Formula & Space group & System & Method & Calculated smallest direct gap [eV] & experiment \\
\hline
rhombohedral sodium lanthanum oxide & R-3m & - & PBE+D3 & 4.455 & - \\
monoclinic ordered GaTe0.25Se0.5S0.25 & P2/m & - & PBE0@PBE & 2.149 & - \\
tetragonal ordered In0.4Ga0.6P0.2As0.8(100) surface & I-4m2 & 4.1 Å slab & PBE+D3(BJ) & 1.272 & - \\
cubic Ag2O & Pn-3m & (111) surface, 10.9 Å film & HSEsol & 1.473 & bulk Ag2O (Pn-3m): band gap = 1.2 eV (300 K) \\
indium(III) arsenide & - & (110)-oriented film, roughly 11 angstroms thick & PBEsol & 0.631 & - \\
Sn2SSe & Pmn21 & (100) surface, 8.2 Å film & HSE06 & 1.586 & - \\
monoclinic BiSbSeTe2 & P21/m & - & r2SCAN+rVV10 & 0.487 & - \\
Mg4TeSe3 & R3m & - & PBE & 1.525 & - \\